Simulation summary

AgCuIn$_2$Te$_4$ in I$\bar{4}$2m, No. 121 by r2SCAN (remark: doubtful: the gap is so narrow that the bands may be inverted) -> hole mass (harmonic mean over directions) 0.091 m_e